| crystal | space group | theory | result |
|---|---|---|---|
| tetragonal ZrRhIn₅ | #123 | DFT-r2SCAN | volume 21.7 Å³ per atom |
| trigonal Na₂GeTeO₆ | #163 | an optimally tuned hybrid (PBE-based) | tuned share of exact exchange at short range 30.1 %; spread of the Wannier function that it's tuned on 2.63 Å² |